Task: estimate the hybrid DFT (HSE06) result for the (100) face of Cu5Pt4 (I4/mmm) (7.9 Å thick) (remark: doubtful: it includes the strain energy of another functional's geometry).
Answer: surface energy γ 1.78 J m⁻²

Q: What does hybrid DFT (HSE06) give for the (11-20) face of Ag4Al3 (R3m) (4.4 Å thick) (remark: doubtful: it includes the strain energy of another functional's geometry)?
A: The surface energy γ is 0.99 J m⁻².

Q: What does r2SCAN+rVV10 give for the (110) face of Al3CoNi3Pt (P4mm) (6.0 Å thick) (remark: doubtful: it includes the strain energy of another functional's geometry)?
A: The surface energy γ is 2.28 J m⁻².

Q: What does DFT (r2SCAN) give for the (010) face of Al2InN4Sc (C2/m) (6.1 Å thick)?
A: The surface energy γ is 2.18 J m⁻².

Task: estimate the DFT (r2SCAN) result for the (110) face of Mg2SrY (P4/mmm) (8.4 Å thick).
Answer: surface energy γ 0.74 J m⁻²

Q: What does DFT (r2SCAN) give for the (100) face of orthorhombic PdTi martensite (9.1 Å thick)?
A: The surface energy γ is 1.88 J m⁻².

Q: What does DFT (PBEsol) give for the (10-10) face of IrLa3Mg3Pd2 (P-62m) (13.0 Å thick)?
A: The surface energy γ is 1.03 J m⁻².

Q: What does DFT (PBEsol) give for the (100) face of Cd3Mg2STe4 (Imm2) (6.7 Å thick)?
A: The surface energy γ is 0.33 J m⁻².

Task: estimate the hybrid DFT (HSE06) result for the (100) surface of ScMnPt2 (I4/mmm) (4.1 Å film) (remark: doubtful: it includes the strain energy of another functional's geometry).
Answer: surface energy γ 1.53 J m⁻²

Task: estimate the r2SCAN+rVV10 result for the (110) face of Pb3SeSn2Te4 (I4/mmm) (9.5 Å thick) (remark: doubtful: it includes the strain energy of another functional's geometry).
Answer: surface energy γ 0.37 J m⁻²

Task: estimate the WC result for the (010) face of Al3Ni7 (C2/m) (3.6 Å thick) (remark: doubtful: it includes the strain energy of another functional's geometry).
Answer: surface energy γ 2.62 J m⁻²

Task: estimate the HSE12s result for the (010) face of GePd5PtSi2 (Amm2) (22.3 Å thick) (remark: doubtful: it includes the strain energy of another functional's geometry).
Answer: surface energy γ 1.42 J m⁻²

Q: What does LDA (VWN) give for the (10-10) face of Ag3Cu (P6_3/mmc) (9.7 Å thick) (remark: doubtful: it includes the strain energy of another functional's geometry)?
A: The surface energy γ is 1.26 J m⁻².

Task: estimate the PET-OMat-S (machine-learned potential) result for the (110) face of Al4HfIr5 (P4/mmm) (6.3 Å thick).
Answer: surface energy γ 2.05 J m⁻²

Task: estimate the HSE12s result for the (001) face of CaGeMg (P4/nmm) (14.6 Å thick) (remark: doubtful: it includes the strain energy of another functional's geometry).
Answer: surface energy γ 0.54 J m⁻²

Q: What does PBEsol+SOC give for the (001) face of CoGe2Nd (Cmcm) (4.1 Å thick)?
A: The surface energy γ is 1.28 J m⁻².